Task: estimate the DFT-HSE06 result for N$_{Te}$ in 2H-MoTe$_2$ (remark: a less sure level; not checked against measurements).
Answer: (0/−) level relative to the valence band maximum 0.54 eV and (0/−) level's depth below the conduction band minimum 0.67 eV

Task: estimate the DFT-r2SCAN result for As$_{i}$ in diamond cubic Si (Fd$\bar{3}$m, no. 227) (spin-polarized, total moment 1 μB at charge state 0 and 0 μB at charge state -1) (remark: this method missed its lab check).
Answer: (0/−) level relative to the valence band maximum 0.52 eV and (0/−) level's depth below the conduction band minimum 0.25 eV

Task: estimate the DFT-HSE06 result for Au on Hf's site in HfZrO4 (P-1) (an ordered alloy) (remark: spin-orbit coupling matters here, and is left out; less sure for a partly filled d or f shell; the host's gap may be too narrow).
Answer: (+/−) level relative to the valence band maximum 1.37 eV and (+/−) level's depth below the conduction band minimum 4.08 eV

Task: estimate the DFT-HSE06 result for W$_{Si}$ in 3C-SiC (remark: spin-orbit coupling matters here, and is left out; less sure for a partly filled d or f shell).
Answer: (2+/+) level relative to the valence band maximum 1.12 eV, (2+/+) level's depth below the conduction band minimum 1.11 eV, (+/0) level relative to the valence band maximum 1.78 eV and (+/0) level's depth below the conduction band minimum 0.45 eV
As measured, SiC (4H, P63mc) has a defect level below the conduction band of 1.45 eV (for W, deep donor (+/0), approximate optical photoionization threshold, photo-induced absorption threshold).

Task: estimate the G₀W₀@r2SCAN + r2SCAN relaxation energies result for Nb$_{Si}$ in zinc-blende Ge$_{0.5}$Si$_{0.5}$ (remark: less sure for a partly filled d or f shell; a charge may not be stable; not converged with the cell's size; not checked against measurements).
Answer: (+/0) level relative to the valence band maximum 0.20 eV

Task: estimate the DD-r2SCAN result for a vacancy of O next to a vacancy of O in HfO2 (Pca21) (in its lowest form at each charge) (remark: the pair may not be bound; a doubtful electronic state; not checked against measurements).
Answer: (2+/+) level relative to the valence band maximum 4.13 eV, rate of change with pressure of E$_T$ − E$_V$ for the (+2/+1) level -12 meV/GPa and shift per unit pressure of the (+2/+1) trap depth measured from the conduction band edge, E$_C$ − E$_T$ 23 meV/GPa

Q: What does r2SCAN with HSE06 band edges give for Sb$_{Ga}$ in wurtzite GaN (remark: the host's gap may be too narrow)?
A: The (2+/+) level relative to the valence band maximum is 2.47 eV, the (2+/+) level's depth below the conduction band minimum is 0.75 eV, the (+/0) level relative to the valence band maximum is 2.79 eV and the (+/0) level's depth below the conduction band minimum is 0.42 eV.

Task: estimate the r2SCAN+rVV10 result for F on O's site in free-standing monolayer SnO (remark: such values missed their lab check).
Answer: (+/0) level relative to the valence band maximum 1.92 eV, (+/0) level's depth below the conduction band minimum 1.49 eV, CTL (+1/0) w.r.t. vacuum -3.93 eV, (0/−) level relative to the valence band maximum 2.72 eV, (0/−) level's depth below the conduction band minimum 0.70 eV and CTL (0/-1) w.r.t. vacuum -3.13 eV